According to DFT (PBE), ZrTa2Si (I4_1/amd) has a theoretical band gap of 0.00 eV.